Relaxed structures from a DFT study of Si on Ag's site at the 1/2⟨110⟩ edge dislocation in Ag (Fm-3m)

They can include metastable forms and reference structures, such as a clean host or a free molecule. Learned potentials proposed many of the starting structures, and made any amorphous part.

The defect in the dipole's cell (Ag743Si), relaxed in PBEsol with the first 502 atoms held:
744
Lattice="44.7243 0 0 0.0742 28.0606 2.4825 0 0 9.93" pbc="T T T"
Ag 17.828 1.309 0.727
Ag 14.84 1.382 0.706
Ag 21.371 8.113 0.733
Ag 26.768 0.944 0.816
Ag 29.738 0.881 0.825
Ag 32.713 0.858 0.827
Ag 35.686 0.871 0.828
Ag 38.652 0.923 0.821
Ag 41.619 1.02 0.801
Ag 23.794 1.052 0.793
Ag 20.813 1.187 0.76
Ag 2.205 8.219 0.763
Ag 18.615 8.267 0.823
Ag 4.942 8.344 0.886
Ag 15.89 8.344 0.969
Ag 7.666 8.354 1.034
Ag 10.408 8.318 1.119
Ag 13.159 8.323 1.093
Ag 7.291 3.689 1.427
Ag 10.323 3.689 1.405
Ag 13.361 3.683 1.412
Ag 16.388 3.652 1.448
Ag 22.384 3.413 1.539
Ag 1.283 3.509 1.516
Ag 19.396 3.549 1.497
Ag 4.277 3.631 1.471
Ag 28.517 10.221 1.529
Ag 31.339 10.193 1.513
Ag 34.165 10.188 1.512
Ag 36.99 10.206 1.524
Ag 39.812 10.262 1.542
Ag 28.304 3.215 1.581
Ag 31.247 3.175 1.585
Ag 34.188 3.17 1.587
Ag 37.128 3.201 1.586
Ag 25.353 3.294 1.567
Ag 40.073 3.27 1.574
Ag 43.03 3.377 1.551
Ag 25.702 10.288 1.553
Ag 22.903 10.407 1.585
Ag 42.62 10.367 1.566
Ag 20.121 10.562 1.635
Ag 39.712 17.345 1.584
Ag 25.831 17.373 1.585
Ag 17.342 10.686 1.708
Ag 23.053 17.515 1.652
Ag 20.268 17.665 1.696
Ag 17.464 17.769 1.726
Ag 14.562 10.723 1.789
Ag 8.808 5.973 2.09
Ag 11.844 5.965 2.076
Ag 14.892 5.957 2.115
Ag 32.773 19.72 2.148
Ag 17.975 5.896 2.209
Ag 5.738 5.956 2.161
Ag 30.025 19.703 2.204
Ag 35.52 19.691 2.205
Ag 41.464 5.625 2.344
Ag 23.972 5.651 2.331
Ag 44.409 5.737 2.311
Ag 21.005 5.773 2.288
Ag 2.676 5.865 2.253
Ag 32.761 12.556 2.338
Ag 27.299 19.698 2.344
Ag 38.246 19.675 2.345
Ag 29.819 5.511 2.363
Ag 32.726 5.492 2.366
Ag 35.631 5.503 2.367
Ag 38.542 5.545 2.361
Ag 26.904 5.562 2.354
Ag 27.154 12.611 2.386
Ag 29.958 12.569 2.353
Ag 35.565 12.558 2.35
Ag 38.371 12.588 2.378
Ag 24.356 12.707 2.422
Ag 41.173 12.672 2.41
Ag 21.567 12.853 2.458
Ag 18.78 12.996 2.5
Ag 24.57 19.807 2.48
Ag 40.269 26.726 2.541
Ag 25.29 26.754 2.535
Ag 22.306 26.885 2.501
Ag 19.326 27.015 2.471
Ag 16.354 27.112 2.452
Ag 15.985 13.076 2.55
Ag 21.801 19.961 2.551
Ag 18.983 20.08 2.573
Ag 31.277 26.631 2.572
Ag 34.289 26.625 2.573
Ag 37.287 26.649 2.564
Ag 28.276 26.666 2.561
Ag 19.32 1.252 3.226
Ag 13.339 1.399 3.183
Ag 16.335 1.353 3.197
Ag 31.307 7.837 3.17
Ag 34.17 7.833 3.171
Ag 25.595 7.933 3.179
Ag 28.447 7.867 3.174
Ag 37.033 7.854 3.174
Ag 39.893 7.911 3.177
Ag 22.768 8.042 3.195
Ag 42.737 8.008 3.181
Ag 0.821 8.142 3.21
Ag 28.582 14.949 3.192
Ag 31.373 14.935 3.154
Ag 34.161 14.929 3.153
Ag 36.953 14.933 3.188
Ag 25.787 15.014 3.243
Ag 39.749 14.986 3.238
Ag 28.253 0.907 3.305
Ag 31.225 0.865 3.309
Ag 34.2 0.86 3.31
Ag 37.169 0.891 3.308
Ag 25.282 0.993 3.289
Ag 40.134 0.966 3.295
Ag 22.304 1.118 3.26
Ag 43.105 1.082 3.269
Ag 19.987 8.192 3.252
Ag 3.578 8.291 3.299
Ag 22.998 15.146 3.287
Ag 20.211 15.298 3.324
Ag 17.251 8.322 3.375
Ag 6.304 8.363 3.445
Ag 17.415 15.407 3.36
Ag 20.63 22.358 3.43
Ag 17.692 22.455 3.404
Ag 14.527 8.338 3.522
Ag 23.609 22.231 3.481
Ag 9.034 8.334 3.572
Ag 11.785 8.315 3.603
Ag 26.657 22.117 3.568
Ag 38.895 22.092 3.571
Ag 29.737 22.073 3.653
Ag 32.779 22.068 3.678
Ag 35.819 22.06 3.653
Ag 5.781 3.67 3.93
Ag 8.806 3.692 3.894
Ag 11.843 3.686 3.887
Ag 14.876 3.675 3.91
Ag 32.771 17.316 3.92
Ag 35.542 17.3 3.949
Ag 23.871 3.349 4.037
Ag 41.549 3.32 4.047
Ag 44.516 3.442 4.017
Ag 20.892 3.481 4.002
Ag 2.778 3.575 3.977
Ag 17.894 3.609 3.955
Ag 27.108 10.249 4.022
Ag 29.928 10.204 4.002
Ag 32.752 10.188 3.993
Ag 35.578 10.193 3.999
Ag 38.402 10.228 4.015
Ag 24.3 10.341 4.05
Ag 41.218 10.309 4.035
Ag 27.222 17.332 4.026
Ag 30.001 17.311 3.951
Ag 38.321 17.31 4.025
Ag 26.83 3.249 4.058
Ag 29.776 3.19 4.066
Ag 32.718 3.168 4.068
Ag 35.658 3.181 4.069
Ag 38.599 3.23 4.064
Ag 44.016 10.436 4.065
Ag 21.511 10.482 4.09
Ag 24.442 17.438 4.104
Ag 18.733 10.634 4.151
Ag 15.952 10.715 4.233
Ag 21.663 17.594 4.159
Ag 18.868 17.723 4.195
Ag 22.225 24.591 4.223
Ag 19.252 24.716 4.192
Ag 13.175 10.72 4.3
Ag 31.262 24.349 4.346
Ag 34.299 24.343 4.347
Ag 28.23 24.369 4.316
Ag 37.328 24.352 4.319
Ag 25.218 24.456 4.268
Ag 16.433 5.937 4.64
Ag 7.278 5.972 4.6
Ag 10.327 5.968 4.559
Ag 13.363 5.963 4.571
Ag 31.397 19.716 4.645
Ag 34.149 19.71 4.645
Ag 19.499 5.839 4.736
Ag 4.199 5.92 4.693
Ag 28.363 5.532 4.842
Ag 31.273 5.498 4.847
Ag 34.178 5.494 4.849
Ag 37.086 5.52 4.848
Ag 25.441 5.602 4.827
Ag 40.001 5.581 4.837
Ag 22.495 5.708 4.795
Ag 42.932 5.678 4.812
Ag 1.173 5.801 4.769
Ag 31.359 12.56 4.825
Ag 34.163 12.555 4.823
Ag 36.968 12.568 4.845
Ag 28.661 19.69 4.751
Ag 36.885 19.673 4.752
Ag 28.556 12.584 4.85
Ag 39.773 12.623 4.877
Ag 25.754 12.651 4.886
Ag 22.96 12.776 4.922
Ag 25.937 19.738 4.901
Ag 17.839 27.069 4.942
Ag 20.174 12.93 4.96
Ag 17.383 13.045 5.007
Ag 23.192 19.886 5.006
Ag 20.397 20.026 5.048
Ag 26.782 26.703 5.033
Ag 38.779 26.68 5.037
Ag 23.798 26.817 5.001
Ag 20.815 26.952 4.968
Ag 29.774 26.643 5.051
Ag 32.783 26.625 5.056
Ag 35.791 26.632 5.053
Ag 32.767 14.932 5.63
Ag 35.556 14.927 5.65
Ag 20.813 1.187 5.725
Ag 17.828 1.309 5.692
Ag 14.84 1.382 5.671
Ag 29.877 7.848 5.654
Ag 32.739 7.832 5.652
Ag 35.602 7.84 5.655
Ag 27.019 7.895 5.659
Ag 38.464 7.878 5.658
Ag 24.177 7.982 5.667
Ag 41.318 7.954 5.66
Ag 21.371 8.113 5.698
Ag 44.147 8.07 5.673
Ag 2.206 8.219 5.728
Ag 29.979 14.938 5.652
Ag 38.352 14.95 5.695
Ag 27.184 14.973 5.7
Ag 24.391 15.073 5.749
Ag 26.768 0.944 5.781
Ag 29.738 0.881 5.79
Ag 32.713 0.858 5.792
Ag 35.686 0.87 5.793
Ag 38.651 0.923 5.786
Ag 41.619 1.02 5.766
Ag 23.794 1.052 5.758
Ag 18.615 8.267 5.788
Ag 21.605 15.224 5.789
Ag 18.814 15.36 5.824
Ag 4.942 8.344 5.851
Ag 15.89 8.344 5.934
Ag 22.113 22.297 5.934
Ag 19.157 22.411 5.897
Ag 7.666 8.354 5.999
Ag 25.123 22.168 6.002
Ag 10.408 8.318 6.084
Ag 13.159 8.323 6.058
Ag 28.201 22.086 6.099
Ag 37.353 22.067 6.1
Ag 31.261 22.07 6.155
Ag 34.295 22.064 6.155
Ag 4.277 3.631 6.436
Ag 7.291 3.689 6.392
Ag 10.324 3.689 6.37
Ag 13.361 3.683 6.378
Ag 16.388 3.652 6.413
Ag 31.386 17.315 6.411
Ag 34.156 17.31 6.41
Ag 28.304 3.215 6.546
Ag 25.353 3.294 6.532
Ag 40.073 3.27 6.54
Ag 22.384 3.413 6.504
Ag 43.03 3.377 6.516
Ag 1.283 3.509 6.481
Ag 19.396 3.549 6.462
Ag 28.517 10.221 6.494
Ag 31.34 10.193 6.478
Ag 34.165 10.188 6.477
Ag 36.99 10.206 6.489
Ag 25.702 10.289 6.518
Ag 39.812 10.262 6.507
Ag 42.62 10.367 6.531
Ag 28.612 17.314 6.467
Ag 36.931 17.296 6.466
Ag 39.712 17.345 6.549
Ag 25.831 17.373 6.55
Ag 31.247 3.175 6.55
Ag 34.188 3.17 6.552
Ag 37.128 3.201 6.55
Ag 22.903 10.407 6.55
Ag 20.121 10.562 6.6
Ag 23.053 17.515 6.617
Ag 17.343 10.687 6.673
Ag 20.268 17.665 6.661
Ag 17.464 17.769 6.691
Ag 23.719 24.522 6.727
Ag 20.736 24.657 6.689
Ag 17.773 24.765 6.664
Ag 14.563 10.723 6.754
Ag 32.781 24.347 6.833
Ag 35.816 24.342 6.819
Ag 26.722 24.403 6.775
Ag 29.744 24.354 6.817
Ag 38.835 24.379 6.779
Ag 11.843 5.965 7.041
Ag 5.738 5.956 7.126
Ag 8.807 5.973 7.055
Ag 14.893 5.957 7.08
Ag 32.773 19.72 7.113
Ag 2.676 5.865 7.218
Ag 17.974 5.896 7.174
Ag 30.026 19.703 7.169
Ag 35.52 19.691 7.17
Ag 29.819 5.511 7.328
Ag 32.726 5.492 7.331
Ag 35.631 5.503 7.332
Ag 38.542 5.546 7.326
Ag 26.904 5.562 7.319
Ag 41.464 5.625 7.309
Ag 23.972 5.651 7.296
Ag 44.409 5.737 7.276
Ag 21.005 5.773 7.252
Ag 29.958 12.569 7.318
Ag 32.761 12.556 7.303
Ag 35.565 12.558 7.314
Ag 38.371 12.589 7.343
Ag 27.299 19.698 7.309
Ag 38.246 19.675 7.31
Ag 27.154 12.611 7.351
Ag 24.356 12.707 7.386
Ag 41.173 12.673 7.375
Ag 21.567 12.853 7.423
Ag 24.57 19.807 7.445
Ag 19.326 27.015 7.436
Ag 16.354 27.112 7.416
Ag 18.78 12.996 7.465
Ag 15.985 13.076 7.515
Ag 21.801 19.961 7.516
Ag 18.983 20.08 7.538
Ag 31.277 26.631 7.537
Ag 34.289 26.625 7.538
Ag 37.287 26.649 7.529
Ag 28.276 26.666 7.526
Ag 40.269 26.726 7.506
Ag 25.29 26.754 7.5
Ag 22.306 26.885 7.466
Ag 13.339 1.398 8.148
Ag 31.307 7.837 8.135
Ag 34.17 7.833 8.136
Ag 25.595 7.933 8.144
Ag 28.447 7.867 8.139
Ag 37.033 7.854 8.139
Ag 39.893 7.911 8.141
Ag 42.737 8.008 8.146
Ag 31.374 14.934 8.119
Ag 34.161 14.929 8.118
Ag 22.304 1.118 8.225
Ag 43.105 1.082 8.234
Ag 19.32 1.252 8.191
Ag 16.335 1.353 8.162
Ag 22.768 8.043 8.16
Ag 0.821 8.142 8.175
Ag 19.987 8.192 8.217
Ag 28.582 14.949 8.157
Ag 36.954 14.932 8.153
Ag 25.787 15.014 8.208
Ag 39.749 14.986 8.203
Ag 28.253 0.907 8.27
Ag 31.225 0.865 8.274
Ag 34.2 0.86 8.275
Ag 37.169 0.891 8.273
Ag 25.282 0.993 8.254
Ag 40.134 0.966 8.26
Ag 3.578 8.291 8.264
Ag 17.251 8.322 8.34
Ag 22.998 15.146 8.252
Ag 20.211 15.298 8.289
Ag 17.414 15.407 8.325
Ag 6.304 8.363 8.41
Ag 23.609 22.231 8.445
Ag 20.63 22.358 8.395
Ag 17.692 22.455 8.369
Ag 9.034 8.333 8.537
Ag 14.527 8.338 8.487
Ag 26.657 22.117 8.533
Ag 38.895 22.092 8.536
Ag 11.785 8.315 8.568
Ag 29.736 22.073 8.618
Ag 32.778 22.068 8.644
Ag 35.819 22.06 8.618
Ag 2.778 3.575 8.942
Ag 17.894 3.609 8.92
Ag 5.782 3.67 8.895
Ag 8.805 3.692 8.86
Ag 11.843 3.686 8.852
Ag 14.877 3.675 8.874
Ag 30 17.311 8.915
Ag 32.771 17.316 8.884
Ag 35.542 17.3 8.913
Ag 26.83 3.249 9.023
Ag 29.776 3.19 9.031
Ag 32.718 3.168 9.033
Ag 35.658 3.181 9.034
Ag 38.599 3.23 9.029
Ag 23.871 3.349 9.002
Ag 41.55 3.319 9.012
Ag 44.516 3.442 8.982
Ag 20.893 3.481 8.967
Ag 27.108 10.249 8.987
Ag 29.928 10.204 8.967
Ag 32.752 10.188 8.958
Ag 35.578 10.193 8.964
Ag 38.402 10.228 8.98
Ag 24.3 10.341 9.015
Ag 41.218 10.309 9
Ag 44.016 10.436 9.03
Ag 27.222 17.332 8.99
Ag 38.321 17.309 8.989
Ag 21.51 10.483 9.055
Ag 18.732 10.634 9.116
Ag 24.442 17.438 9.068
Ag 21.663 17.594 9.123
Ag 15.952 10.715 9.198
Ag 18.868 17.723 9.159
Ag 25.218 24.456 9.233
Ag 22.225 24.591 9.188
Ag 19.252 24.716 9.157
Ag 13.175 10.721 9.265
Ag 31.262 24.349 9.311
Ag 34.3 24.343 9.312
Ag 28.231 24.369 9.281
Ag 37.328 24.352 9.284
Ag 10.328 5.968 9.524
Ag 13.363 5.963 9.535
Ag 16.434 5.937 9.606
Ag 7.278 5.973 9.566
Ag 31.397 19.716 9.609
Ag 34.149 19.71 9.609
Ag 1.173 5.801 9.734
Ag 19.5 5.839 9.701
Ag 4.199 5.92 9.658
Ag 28.661 19.69 9.715
Ag 36.885 19.673 9.716
Ag 28.363 5.532 9.807
Ag 31.273 5.498 9.812
Ag 34.178 5.494 9.814
Ag 37.086 5.52 9.813
Ag 25.441 5.602 9.792
Ag 40.001 5.581 9.802
Ag 22.495 5.708 9.76
Ag 42.932 5.678 9.777
Ag 28.556 12.584 9.816
Ag 31.36 12.56 9.79
Ag 34.163 12.555 9.788
Ag 36.968 12.568 9.81
Ag 39.773 12.623 9.842
Ag 25.754 12.651 9.851
Ag 22.961 12.776 9.887
Ag 20.174 12.93 9.925
Ag 25.937 19.739 9.865
Ag 20.815 26.952 9.932
Ag 17.839 27.069 9.906
Ag 17.383 13.045 9.972
Ag 23.192 19.886 9.97
Ag 20.397 20.026 10.012
Ag 29.774 26.643 10.015
Ag 32.783 26.625 10.02
Ag 35.791 26.632 10.017
Ag 26.782 26.703 9.997
Ag 38.779 26.68 10.001
Ag 23.798 26.817 9.965
Ag 29.877 7.848 10.619
Ag 32.739 7.832 10.617
Ag 35.602 7.84 10.62
Ag 27.019 7.895 10.624
Ag 38.464 7.878 10.623
Ag 24.177 7.982 10.632
Ag 41.318 7.954 10.625
Ag 44.147 8.07 10.638
Ag 29.979 14.938 10.616
Ag 32.767 14.932 10.595
Ag 35.557 14.928 10.613
Ag 38.352 14.95 10.66
Ag 27.184 14.973 10.664
Ag 24.391 15.073 10.713
Ag 21.605 15.224 10.753
Ag 18.814 15.36 10.788
Ag 22.113 22.297 10.898
Ag 19.158 22.411 10.861
Ag 25.123 22.168 10.966
Ag 28.2 22.085 11.064
Ag 31.261 22.07 11.119
Ag 34.295 22.064 11.119
Ag 37.354 22.067 11.065
Ag 28.612 17.314 11.432
Ag 31.387 17.315 11.375
Ag 34.156 17.31 11.374
Ag 36.93 17.296 11.43
Ag 17.773 24.765 11.628
Ag 26.722 24.403 11.739
Ag 38.835 24.379 11.743
Ag 23.719 24.522 11.691
Ag 20.736 24.657 11.653
Ag 32.781 24.346 11.797
Ag 35.816 24.342 11.783
Ag 29.744 24.354 11.781
Ag 2.853 1.277 0.74
Ag 5.831 1.369 0.715
Ag 8.822 1.405 0.701
Ag 11.831 1.405 0.698
Ag 44.596 1.147 0.771
Ag 0.685 10.513 1.604
Ag 3.463 10.659 1.666
Ag 6.243 10.733 1.748
Ag 42.49 17.479 1.65
Ag 0.549 17.631 1.695
Ag 3.343 17.738 1.728
Ag 6.171 17.844 1.724
Ag 14.646 17.824 1.748
Ag 9.019 10.73 1.816
Ag 11.789 10.719 1.832
Ag 9.006 17.833 1.764
Ag 11.823 17.844 1.76
Ag 43.965 12.809 2.442
Ag 7.435 27.149 2.446
Ag 10.402 27.17 2.444
Ag 13.381 27.161 2.445
Ag 2.028 12.959 2.48
Ag 4.819 13.07 2.524
Ag 40.98 19.775 2.48
Ag 43.251 26.848 2.509
Ag 1.508 26.977 2.478
Ag 4.475 27.086 2.457
Ag 7.612 13.109 2.573
Ag 10.403 13.104 2.604
Ag 13.192 13.098 2.594
Ag 43.752 19.926 2.553
Ag 1.851 20.051 2.573
Ag 4.706 20.141 2.553
Ag 7.535 20.186 2.562
Ag 10.403 20.201 2.586
Ag 13.269 20.192 2.584
Ag 16.133 20.155 2.579
Ag 1.361 1.215 3.239
Ag 4.342 1.329 3.209
Ag 7.324 1.393 3.189
Ag 10.326 1.409 3.181
Ag 42.54 15.107 3.28
Ag 0.602 15.26 3.316
Ag 3.395 15.383 3.35
Ag 6.198 15.467 3.374
Ag 9.003 15.475 3.41
Ag 11.807 15.477 3.414
Ag 14.611 15.46 3.394
Ag 0.198 22.324 3.434
Ag 3.142 22.426 3.403
Ag 6.052 22.51 3.406
Ag 8.952 22.531 3.386
Ag 11.865 22.539 3.389
Ag 14.773 22.513 3.393
Ag 41.944 22.197 3.485
Ag 2.074 10.59 4.115
Ag 41.102 17.405 4.103
Ag 4.853 10.71 4.188
Ag 43.881 17.557 4.158
Ag 1.949 17.695 4.197
Ag 4.761 17.793 4.207
Ag 7.582 17.838 4.225
Ag 10.408 17.847 4.248
Ag 13.233 17.837 4.238
Ag 16.056 17.801 4.22
Ag 43.33 24.555 4.231
Ag 1.58 24.682 4.196
Ag 4.53 24.784 4.181
Ag 7.473 24.843 4.173
Ag 16.298 24.804 4.175
Ag 10.408 24.863 4.167
Ag 13.352 24.853 4.17
Ag 7.632 10.739 4.269
Ag 10.405 10.721 4.314
Ag 40.338 24.426 4.273
Ag 42.57 12.736 4.908
Ag 0.634 12.886 4.943
Ag 39.611 19.711 4.901
Ag 2.99 27.04 4.949
Ag 5.955 27.124 4.935
Ag 14.869 27.142 4.929
Ag 8.92 27.17 4.928
Ag 11.893 27.172 4.927
Ag 3.422 13.021 4.984
Ag 6.216 13.098 5.031
Ag 42.358 19.851 5.008
Ag 0.431 19.993 5.049
Ag 41.76 26.784 5.007
Ag 44.741 26.915 4.976
Ag 9.009 13.106 5.077
Ag 11.797 13.101 5.087
Ag 14.588 13.091 5.057
Ag 3.273 20.101 5.057
Ag 17.56 20.122 5.059
Ag 6.118 20.168 5.063
Ag 8.969 20.198 5.068
Ag 11.838 20.2 5.068
Ag 14.703 20.178 5.064
Ag 44.595 1.148 5.737
Ag 2.853 1.278 5.705
Ag 5.831 1.371 5.679
Ag 8.822 1.407 5.666
Ag 11.833 1.406 5.664
Ag 41.146 15.039 5.743
Ag 43.933 15.183 5.782
Ag 1.998 15.33 5.816
Ag 4.795 15.429 5.844
Ag 16.013 15.439 5.86
Ag 7.601 15.472 5.876
Ag 10.404 15.48 5.898
Ag 13.209 15.47 5.889
Ag 43.44 22.261 5.94
Ag 1.67 22.38 5.895
Ag 4.596 22.467 5.889
Ag 7.506 22.519 5.88
Ag 10.412 22.54 5.866
Ag 13.318 22.53 5.874
Ag 16.231 22.488 5.879
Ag 40.429 22.137 6.006
Ag 0.685 10.513 6.57
Ag 3.463 10.661 6.632
Ag 42.491 17.479 6.616
Ag 8.942 24.861 6.65
Ag 6.243 10.735 6.712
Ag 0.551 17.631 6.661
Ag 3.358 17.752 6.689
Ag 6.171 17.809 6.696
Ag 8.99 17.848 6.724
Ag 11.821 17.844 6.726
Ag 14.645 17.823 6.713
Ag 41.835 24.488 6.733
Ag 0.094 24.621 6.695
Ag 3.055 24.74 6.668
Ag 6.002 24.81 6.661
Ag 14.824 24.833 6.654
Ag 11.881 24.863 6.652
Ag 9.019 10.731 6.781
Ag 11.79 10.719 6.797
Ag 43.966 12.809 7.408
Ag 2.028 12.963 7.446
Ag 40.98 19.774 7.446
Ag 1.505 26.981 7.445
Ag 4.475 27.086 7.423
Ag 7.435 27.151 7.413
Ag 10.406 27.176 7.411
Ag 13.383 27.162 7.411
Ag 4.819 13.072 7.491
Ag 7.613 13.11 7.54
Ag 43.752 19.925 7.518
Ag 1.85 20.052 7.539
Ag 13.269 20.192 7.549
Ag 16.132 20.154 7.545
Ag 43.25 26.848 7.474
Ag 10.402 13.108 7.569
Ag 13.192 13.099 7.559
Ag 4.703 20.14 7.563
Ag 7.532 20.187 7.572
Ag 10.402 20.202 7.551
Ag 10.325 1.408 8.147
Ag 1.362 1.214 8.204
Ag 4.341 1.331 8.174
Ag 7.324 1.394 8.154
Ag 42.541 15.107 8.245
Ag 0.604 15.262 8.281
Ag 3.4 15.396 8.315
Ag 6.198 15.465 8.348
Ag 8.971 22.545 8.347
Ag 8.999 15.487 8.374
Ag 11.806 15.478 8.379
Ag 14.61 15.459 8.359
Ag 0.196 22.324 8.4
Ag 3.122 22.438 8.365
Ag 6.05 22.479 8.373
Ag 11.865 22.539 8.355
Ag 14.774 22.513 8.358
Ag 41.942 22.197 8.451
Ag 2.075 10.592 9.079
Ag 41.103 17.405 9.067
Ag 43.885 17.558 9.123
Ag 4.533 24.777 9.143
Ag 7.468 24.835 9.136
Ag 16.297 24.804 9.14
Ag 10.412 24.867 9.136
Ag 13.352 24.852 9.136
Ag 4.853 10.709 9.152
Ag 7.633 10.738 9.234
Ag 1.957 17.7 9.158
Ag 4.774 17.815 9.189
Ag 10.402 17.85 9.208
Ag 13.23 17.838 9.204
Ag 16.054 17.802 9.185
Ag 7.572 17.856 9.205
Ag 40.338 24.426 9.238
Ag 43.329 24.555 9.196
Ag 1.575 24.687 9.166
Ag 10.404 10.723 9.278
Ag 42.571 12.736 9.873
Ag 0.634 12.886 9.907
Ag 3.423 13.024 9.949
Ag 39.613 19.711 9.866
Ag 44.739 26.916 9.942
Ag 2.993 27.038 9.914
Ag 5.954 27.128 9.897
Ag 14.869 27.142 9.894
Ag 8.917 27.166 9.893
Ag 11.895 27.173 9.894
Ag 6.216 13.095 9.999
Ag 9.008 13.11 10.041
Ag 14.588 13.092 10.022
Ag 42.363 19.851 9.973
Ag 0.443 19.993 10.015
Ag 3.297 20.101 10.024
Ag 17.559 20.122 10.024
Si 6.12 20.171 10.026
Ag 8.948 20.195 10.032
Ag 11.828 20.2 10.032
Ag 14.699 20.177 10.029
Ag 41.76 26.784 9.973
Ag 11.798 13.102 10.051
Ag 41.146 15.039 10.707
Ag 43.933 15.184 10.745
Ag 1.997 15.327 10.779
Ag 4.798 15.436 10.81
Ag 16.013 15.44 10.825
Ag 7.599 15.48 10.842
Ag 4.609 22.452 10.837
Ag 7.484 22.489 10.825
Ag 10.403 22.536 10.836
Ag 13.315 22.529 10.837
Ag 16.23 22.488 10.845
Ag 10.406 15.477 10.861
Ag 13.209 15.471 10.853
Ag 43.443 22.262 10.903
Ag 1.678 22.378 10.866
Ag 40.43 22.137 10.971
Ag 3.064 24.73 11.631
Ag 6.003 24.811 11.617
Ag 8.931 24.844 11.612
Ag 14.823 24.833 11.619
Ag 11.879 24.86 11.617
Ag 41.837 24.488 11.698
Ag 0.096 24.62 11.661
